r²SCAN+rVV10 run on C16H14CdN6S4 [P-1] finished: calculated band gap = 2.5 eV
r²SCAN run on Ti2TaMo [F-43m] finished: average QTAIM charge of Ti = 0.94 e, average QTAIM charge of Ta = -0.41 e, average QTAIM charge of Mo = -1.47 e